Computed values

compound; symmetry; method; result
MnCa2GeO6; #14; r2SCAN+U; "rms vibrational amplitude of Ca in the a direction at 298 K 0.074 Å; u_rms(Ca) along b at 298 K 0.077 Å; root-mean-square displacement of calcium along the c axis at 298 K 0.075 Å; rms vibrational amplitude of Mn in the a direction at 298 K 0.051 Å; u_rms(Mn) along b at 298 K 0.051 Å; root-mean-square displacement of manganese along the c axis at 298 K 0.051 Å"
Cr5CsS8; #12; r²SCAN; "rms vibrational amplitude of Cs in the a direction at 298 K 0.155 Å; u_rms(Cs) along b at 298 K 0.096 Å; root-mean-square displacement of cesium along the c axis at 298 K 0.136 Å; rms vibrational amplitude of Cr in the a direction at 298 K 0.077 Å; u_rms(Cr) along b at 298 K 0.071 Å; root-mean-square displacement of chromium along the c axis at 298 K 0.079 Å"
C4H12Cl2FeO4; #14; r2SCAN+rVV10; "rms vibrational amplitude of Cl in the a direction at 298 K 0.156 Å; u_rms(Cl) along b at 298 K 0.117 Å; root-mean-square displacement of chlorine along the c axis at 298 K 0.146 Å"
ScAgSrSe3; #11; r²SCAN; "rms vibrational amplitude of Ag in the a direction at 298 K 0.164 Å; u_rms(Ag) along b at 298 K 0.131 Å; root-mean-square displacement of silver along the c axis at 298 K 0.117 Å; rms vibrational amplitude of Sr in the a direction at 298 K 0.114 Å; u_rms(Sr) along b at 298 K 0.093 Å; root-mean-square displacement of strontium along the c axis at 298 K 0.119 Å"
CdGaPS; R3m; r²SCAN; "root-mean-square displacement of cadmium along the c axis at 298 K 0.105 Å; u_rms,⊥c(Cd, 298 K) 0.124 Å; root-mean-square displacement of gallium along the c axis at 298 K 0.094 Å; u_rms,⊥c(Ga, 298 K) 0.091 Å; root-mean-square displacement of phosphorus along the c axis at 298 K 0.092 Å; u_rms,⊥c(P, 298 K) 0.086 Å"
AlOCl; Pmmn; r2SCAN+rVV10; "rms vibrational amplitude of Cl in the a direction at 298 K 0.078 Å; u_rms(Cl) along b at 298 K 0.120 Å; root-mean-square displacement of chlorine along the c axis at 298 K 0.094 Å"
MoAlO4; #65; r2SCAN+U; "rms vibrational amplitude of Al in the a direction at 298 K 0.064 Å; u_rms(Al) along b at 298 K 0.059 Å; root-mean-square displacement of aluminum along the c axis at 298 K 0.060 Å; rms vibrational amplitude of Mo in the a direction at 298 K 0.049 Å; u_rms(Mo) along b at 298 K 0.055 Å; root-mean-square displacement of molybdenum along the c axis at 298 K 0.062 Å"
Rb2Se2O7; C2/c; r²SCAN; "rms vibrational amplitude of Rb in the a direction at 298 K 0.166 Å; u_rms(Rb) along b at 298 K 0.169 Å; root-mean-square displacement of rubidium along the c axis at 298 K 0.150 Å; rms vibrational amplitude of Se in the a direction at 298 K 0.132 Å; u_rms(Se) along b at 298 K 0.139 Å; root-mean-square displacement of selenium along the c axis at 298 K 0.137 Å"